DFT results

1. Mg3Co3(AsO4)4 in P-1, (001) surface, on: anion: r2SCAN+U ΔE_H* (anion site) -0.51 eV